DFT results

amorphous In-Zn-O with In:Zn = 1:1, O atom (of a hydroxyl; neighbours In at 2.09 Å (which has 5 O), Zn at 2.21 Å (5 O), In at 2.24 Å (6 O); H at 1.005 Å; 1.0 Å from the defect) at interstitial H (charge +1; as a hydroxyl; nearest metals In at 2.5 Å, In at 2.7 Å, In at 2.7 Å, Zn at 2.8 Å and Zn at 2.9 Å), spectral broadening 1 eV, measured ZnO peak used as the energy calibration standard / LAK with a full core hole on r²SCAN geometries (remark: such values missed their lab check; a learned potential made the glass; includes a lasting rearrangement of the glass) / X-ray absorption onset E_onset at the O K edge (0.25 Mb criterion): 533.19 eV / O K-edge absorption centroid position in the 528–548 eV window: 539.29 eV / O K-edge absorption peak energy (single peak): 538.6 eV
amorphous InGaZnO4 cooled from the melt at 3 K/ps, O atom (of those within 4 Å) whose 1s level changes most at an O vacancy (charge 0) / r²SCAN with a full core hole (remark: such values missed their lab check; a learned potential made the glass; some sites include a lasting rearrangement of the glass) / photon energy at which the O K-edge absorption cross-section rises to 0.25 Mb (mean of 16 sites, 1 eV broadening, calibrated on the experimental ZnO peak): 531.93 eV / O K-edge XAS leading-edge position at a cross section of 0.25 Mb, minimum over 16 absorbing sites, with 1 eV broadening and energies calibrated to the measured ZnO peak: 531.04 eV / O K-edge XANES onset energy (maximum across 16 sites, 0.25 Mb cross-section criterion, 1 eV broadening, energy scale aligned with the measured ZnO peak): 533.02 eV / 1σ spread in the O K-edge onset energy across 16 sites: 0.56 eV / onset energy of oxygen K-shell absorption (0.25 Mb crossing, 1 eV spectral broadening, calibrated with the measured ZnO peak, average of the 3 atoms with bonds to 2 Ga and 2 Zn): 532.58 eV / mean O K-edge absorption onset over the 5 sites bonded to 1 In, 1 Ga and 1 Zn (cross-section threshold 0.25 Mb, 1 eV broadening, calibrated to the measured ZnO peak): 531.57 eV
a-In2O3, O atom (of a hydroxyl; neighbours In at 2.25 Å (which has 5 O), In at 2.30 Å (6 O), In at 2.35 Å (6 O); H at 0.996 Å; 1.0 Å from the defect) at interstitial H (charge +1; as a hydroxyl; nearest metals In at 2.6 Å, In at 2.6 Å, In at 2.9 Å, In at 3.0 Å and In at 3.2 Å), spectral broadening 1 eV, measured ZnO peak used as the energy calibration standard / r²SCAN with half a core hole (remark: such values missed their lab check; a learned potential made the glass) / X-ray absorption onset E_onset at the O K edge (0.25 Mb criterion): 533.09 eV / O K-edge absorption centroid position in the 528–548 eV window: 539.56 eV / O K-edge XANES peak energy (peak 1 of 2): 534.9 eV / photon energy of O K-edge absorption peak 2 of 2: 540.1 eV
amorphous phase of In-Ga-Zn-O with 1:3:2 cation stoichiometry, O atom (neighbours Ga at 1.86 Å (which has 4 O), Ga at 1.88 Å (4 O), Ga at 1.89 Å (4 O)), melt-quench model no. 4, without defects, 1 eV smearing, energy calibration from the experimental ZnO peak position / r²SCAN with a full core hole (remark: such values missed their lab check; a learned potential made the glass) / X-ray absorption onset E_onset at the O K edge (0.25 Mb criterion): 533.34 eV / O K-edge absorption centroid position in the 528–548 eV window: 538.76 eV / O K-edge XANES peak energy (peak 1 of 2): 535.4 eV / photon energy of O K-edge absorption peak 2 of 2: 537.8 eV
amorphous phase of In-Ga-Zn-O with 2:1:1 cation stoichiometry, O atom (neighbours In at 2.05 Å (which has 5 O), Ga at 2.07 Å (5 O), In at 2.24 Å (6 O), In at 2.31 Å (5 O)), melt-quench model no. 1, without defects, 1 eV smearing, energy calibration from the experimental ZnO peak position / LAK with a full core hole on r²SCAN geometries (remark: such values missed their lab check; a learned potential made the glass) / X-ray absorption onset E_onset at the O K edge (0.25 Mb criterion): 531.24 eV / O K-edge absorption centroid position in the 528–548 eV window: 538.47 eV / O K-edge XANES peak energy (peak 1 of 3): 533.8 eV / photon energy of O K-edge absorption peak 2 of 3: 540.6 eV / O K-edge XANES peak position (peak 3 of 3): 546.5 eV
amorphous phase of In-Ga-Zn-O with 1:2:1 cation stoichiometry, O atom (of those within 4 Å) whose 1s level changes most at an O vacancy (charge +2) / LAK with a full core hole on r²SCAN geometries (remark: such values missed their lab check; a learned potential made the glass; some sites include a lasting rearrangement of the glass) / photon energy at which the O K-edge absorption cross-section rises to 0.25 Mb (mean of 16 sites, 1 eV broadening, calibrated on the experimental ZnO peak): 532.06 eV / O K-edge XAS leading-edge position at a cross section of 0.25 Mb, minimum over 16 absorbing sites, with 1 eV broadening and energies calibrated to the measured ZnO peak: 531.40 eV / O K-edge XANES onset energy (maximum across 16 sites, 0.25 Mb cross-section criterion, 1 eV broadening, energy scale aligned with the measured ZnO peak): 532.73 eV / 1σ spread in the O K-edge onset energy across 16 sites: 0.42 eV / site-averaged O K-edge XANES centroid (16 sites, range 528–548 eV, broadening 1 eV, aligned to the experimental ZnO peak): 538.53 eV / O K-edge XANES centroid energy (min. of 16 sites, range 528–548 eV, broadening 1 eV, calibrated to the expt. ZnO peak): 538.15 eV
amorphous In-Ga-Zn oxide (In:Ga:Zn = 10:1:1), O atom (neighbours In at 2.01 Å (which has 5 O), Ga at 2.04 Å (5 O), In at 2.12 Å (6 O), In at 2.20 Å (5 O)), defect-free, quenched sample 3, 1 eV broadening, energy scale calibrated to ZnO's measured peak / LAK with a full core hole on r²SCAN geometries (remark: such values missed their lab check; a learned potential made the glass) / X-ray absorption onset E_onset at the O K edge (0.25 Mb criterion): 531.88 eV / O K-edge absorption centroid position in the 528–548 eV window: 538.95 eV / O K-edge XANES peak energy (peak 1 of 2): 533.2 eV / photon energy of O K-edge absorption peak 2 of 2: 539.6 eV
amorphous phase of In-Ga-Zn-O with 3:1:1 cation stoichiometry, O atom (neighbours Ga at 2.05 Å (which has 5 O), Zn at 2.05 Å (4 O), In at 2.11 Å (5 O), In at 2.12 Å (5 O)), melt-quench model no. 3, without defects, 1 eV smearing, energy calibration from the experimental ZnO peak position / LAK with a full core hole on r²SCAN geometries (remark: such values missed their lab check; a learned potential made the glass) / X-ray absorption onset E_onset at the O K edge (0.25 Mb criterion): 532.04 eV / O K-edge absorption centroid position in the 528–548 eV window: 538.43 eV / O K-edge XANES peak energy (peak 1 of 3): 534.5 eV / photon energy of O K-edge absorption peak 2 of 3: 538.7 eV / O K-edge XANES peak position (peak 3 of 3): 544.7 eV
amorphous phase of In-Ga-Zn-O with 5:1:6 cation stoichiometry, mean spectrum of 32 random O atoms, defects: none, broadening: 1 eV, energy calibration: ZnO peak (expt.) / r²SCAN with half a core hole (remark: such values missed their lab check; a learned potential made the glass) / X-ray absorption onset E_onset at the O K edge (0.25 Mb criterion): 531.49 eV / O K-edge absorption centroid position in the 528–548 eV window: 538.59 eV / O K-edge absorption peak energy (single peak): 534.8 eV
amorphous phase of In-Ga-Zn-O with 4:1:1 cation stoichiometry, random O atom, no defects / LAK with a full core hole on r²SCAN geometries (remark: such values missed their lab check; a learned potential made the glass) / photon energy at which the O K-edge absorption cross-section rises to 0.25 Mb (mean of 32 sites, 1 eV broadening, calibrated on the experimental ZnO peak): 531.79 eV / O K-edge XAS leading-edge position at a cross section of 0.25 Mb, minimum over 32 absorbing sites, with 1 eV broadening and energies calibrated to the measured ZnO peak: 530.98 eV / O K-edge XANES onset energy (maximum across 32 sites, 0.25 Mb cross-section criterion, 1 eV broadening, energy scale aligned with the measured ZnO peak): 532.73 eV / 1σ spread in the O K-edge onset energy across 32 sites: 0.45 eV / onset energy of oxygen K-shell absorption (0.25 Mb crossing, 1 eV spectral broadening, calibrated with the measured ZnO peak, average of the 7 atoms with bonds to 2 In and 1 Ga): 531.88 eV / mean O K-edge absorption onset over the 3 sites bonded to 2 In, 1 Ga and 1 Zn (cross-section threshold 0.25 Mb, 1 eV broadening, calibrated to the measured ZnO peak): 531.88 eV
amorphous In-Ga-Zn oxide (In:Ga:Zn = 3:1:2), O atom (neighbours Zn at 1.97 Å (which has 4 O), Zn at 1.99 Å (5 O), Zn at 2.00 Å (4 O), Ga at 2.04 Å (5 O)), defect-free, quenched sample 2, 1 eV broadening, energy scale calibrated to ZnO's measured peak / LAK with a full core hole on r²SCAN geometries (remark: such values missed their lab check; a learned potential made the glass) / X-ray absorption onset E_onset at the O K edge (0.25 Mb criterion): 532.26 eV / O K-edge absorption centroid position in the 528–548 eV window: 538.84 eV / O K-edge XANES peak energy (peak 1 of 4): 534.6 eV / photon energy of O K-edge absorption peak 2 of 4: 536.8 eV / O K-edge XANES peak position (peak 3 of 4): 538.3 eV / energy of the 4th of 4 peaks in the oxygen K-edge X-ray absorption spectrum: 546.5 eV
amorphous In-Ga-O with In:Ga = 3:1, O atom (of a hydroxyl; neighbours In at 2.18 Å (which has 6 O), In at 2.21 Å (5 O), In at 2.24 Å (6 O); H at 0.988 Å; 0.99 Å from the defect) at interstitial H (charge +1; as a hydroxyl; nearest metals In at 2.5 Å, In at 2.6 Å, In at 2.8 Å, In at 2.9 Å and In at 2.9 Å), spectral broadening 1 eV, measured ZnO peak used as the energy calibration standard / r²SCAN with a full core hole (remark: such values missed their lab check; a learned potential made the glass) / X-ray absorption onset E_onset at the O K edge (0.25 Mb criterion): 533.51 eV / O K-edge absorption centroid position in the 528–548 eV window: 539.39 eV / O K-edge XANES peak energy (peak 1 of 2): 535.5 eV / photon energy of O K-edge absorption peak 2 of 2: 539.6 eV
amorphous In-Ga-Zn oxide (In:Ga:Zn = 1:1:4), O atom (neighbours Zn at 1.95 Å (which has 4 O), In at 2.04 Å (5 O), In at 2.10 Å (6 O)), defect-free, quenched sample 2, 1 eV broadening, energy scale calibrated to ZnO's measured peak / r²SCAN with half a core hole (remark: such values missed their lab check; a learned potential made the glass) / X-ray absorption onset E_onset at the O K edge (0.25 Mb criterion): 530.86 eV / O K-edge absorption centroid position in the 528–548 eV window: 538.78 eV / O K-edge XANES peak energy (peak 1 of 4): 532.8 eV / photon energy of O K-edge absorption peak 2 of 4: 534.3 eV / O K-edge XANES peak position (peak 3 of 4): 537.6 eV / energy of the 4th of 4 peaks in the oxygen K-edge X-ray absorption spectrum: 541.5 eV
amorphous phase of In-Ga-Zn-O with 2:1:2 cation stoichiometry, O atom (neighbours In at 2.11 Å (which has 5 O), In at 2.18 Å (6 O), In at 2.18 Å (6 O), In at 2.46 Å (6 O)), melt-quench model no. 2, without defects, 1 eV smearing, energy calibration from the experimental ZnO peak position / LAK with a full core hole on r²SCAN geometries (remark: such values missed their lab check; a learned potential made the glass) / X-ray absorption onset E_onset at the O K edge (0.25 Mb criterion): 531.53 eV / O K-edge absorption centroid position in the 528–548 eV window: 537.99 eV / O K-edge XANES peak energy (peak 1 of 3): 533.5 eV / photon energy of O K-edge absorption peak 2 of 3: 537.5 eV / O K-edge XANES peak position (peak 3 of 3): 539.6 eV
amorphous In-Ga-O with In:Ga = 1:1, O atom (neighbours Ga at 1.88 Å (which has 5 O), Ga at 1.89 Å (4 O), In at 2.17 Å (5 O)), melt-quench model no. 1, without defects, 1 eV smearing, energy calibration from the experimental ZnO peak position / LAK with a full core hole on r²SCAN geometries (remark: such values missed their lab check; a learned potential made the glass) / X-ray absorption onset E_onset at the O K edge (0.25 Mb criterion): 532.17 eV / O K-edge absorption centroid position in the 528–548 eV window: 538.82 eV / O K-edge XANES peak energy (peak 1 of 3): 534.7 eV / photon energy of O K-edge absorption peak 2 of 3: 537.9 eV / O K-edge XANES peak position (peak 3 of 3): 544.6 eV
amorphous In-Ga-Zn oxide (In:Ga:Zn = 4:2:3), O atom (neighbours Ga at 1.80 Å (which has 4 O), Ga at 1.83 Å (4 O), In at 2.17 Å (6 O)), defect-free, quenched sample 2, 1 eV broadening, energy scale calibrated to ZnO's measured peak / r²SCAN with half a core hole (remark: such values missed their lab check; a learned potential made the glass) / X-ray absorption onset E_onset at the O K edge (0.25 Mb criterion): 532.91 eV / O K-edge absorption centroid position in the 528–548 eV window: 539.23 eV / O K-edge XANES peak energy (peak 1 of 3): 536.6 eV / photon energy of O K-edge absorption peak 2 of 3: 538.5 eV / O K-edge XANES peak position (peak 3 of 3): 546.7 eV
amorphous In-Ga-Zn oxide (In:Ga:Zn = 5:1:3), hydroxyl's O at interstitial H (charge +1) / LAK with a full core hole on r²SCAN geometries (remark: such values missed their lab check; a learned potential made the glass; some sites aren't minima in HSE06; some sites include a lasting rearrangement of the glass) / photon energy at which the O K-edge absorption cross-section rises to 0.25 Mb (mean of 16 sites, 1 eV broadening, calibrated on the experimental ZnO peak): 533.31 eV / O K-edge XAS leading-edge position at a cross section of 0.25 Mb, minimum over 16 absorbing sites, with 1 eV broadening and energies calibrated to the measured ZnO peak: 532.74 eV / O K-edge XANES onset energy (maximum across 16 sites, 0.25 Mb cross-section criterion, 1 eV broadening, energy scale aligned with the measured ZnO peak): 533.94 eV / 1σ spread in the O K-edge onset energy across 16 sites: 0.42 eV / onset energy of oxygen K-shell absorption (0.25 Mb crossing, 1 eV spectral broadening, calibrated with the measured ZnO peak, average of the 6 atoms with bonds to 2 In and 1 Zn): 533.23 eV / arithmetic mean of the oxygen K-edge onsets of the 5 sites whose bonding environment is 3 In (defined at 0.25 Mb, 1 eV spectral broadening, energy axis calibrated with the measured ZnO peak): 533.10 eV